With MS-PBEl, we obtain for the (010) surface of SrTaF7 (P2_1/m) (film thickness 14.4 Å) (remark: doubtful: it includes the strain energy of another functional's geometry) a surface energy per unit area of 0.2 J/m².

Calculations on a neutral vacancy on the O sublattice (site 3 of 4) in MgAl4O7 (C2/c) (48-atom simulation cell) with DSH yield a calculated maximum gap around the Fermi energy of 5.844 eV and a calculated E_gap (HOMO-LUMO) of 5.844 eV.

With r2SCAN, we obtain for a substitutional P impurity at the N site (site 2 of 2) in ordered Hf3.5Ti0.5C3N (Cm) (sublattice concentration 1/4) a mean density of states in a window of roughly ±0.4 eV centred on EF of 0.142 states/eV per atom.

With rev-vdW-DF2, we obtain for a sheet of InSeF (C2/m) (1 layer) an EA of 4.6 eV.